When Ag5NiSn2 [R3m] is calculated with PET-OMat-S (machine-learned potential), the V/N is 18.4 Å3/atom.

We ran GGA-PBEsol on Pb5ZnSe5Te [P3] and found that its V/N is 33.8 Å3/atom.

We ran GGA-PBEsol on Ta4AlW5 [P4/mmm] (+2.4% biaxial strain in (100), no Poisson relaxation) and found that its density of states N(E) averaged over approximately E_F ± 0.2 eV is 0.787 states/eV per atom, its total energy per atom referenced to zero strain is 31.36 meV per atom and its average in-plane normal stress (+ tensile, − compressive) is 12.06 GPa.

We ran TASK on LiCd2InSe4 [I-42m] ((001) biaxial strain, ε = -1.5%) and found that its theoretical direct band gap is 2.487 eV.

We ran r²SCAN on V4ZnAlC2 [P-6m2] (+3% uniaxial deformation along [1-100], cell otherwise fixed) and found that its mean NN distance is 2.192 angstrom, its shortest Al nearest-neighbour distance is 2.759 angstrom and its largest Al–ligand distance in the first coordination shell is 2.962 angstrom.

We ran MACE-MPA-0 (machine-learned potential) on Bi2Si2O7 [Fd-3m] and found that its formation energy per atom is -2.02 eV/atom.

When AuCu2InSn4 [P-3m1] is calculated with GGA-PBEsol, the density of states N(E) averaged over approximately E_F ± 0.2 eV is 0.438 states/eV per atom, the Voigt–Reuss–Hill shear modulus is 21.33 GPa, the E_Hill is 58.44 GPa, the elastic modulus C11 is 101.2 GPa, the elastic modulus C12 is 65.00 GPa and the elastic modulus C13 is 57.38 GPa.

We ran TPSS on TiTa2NbO8 [C222] and found that its density of states N(E) averaged over approximately E_F ± 0.4 eV is 0.384 states/eV per atom.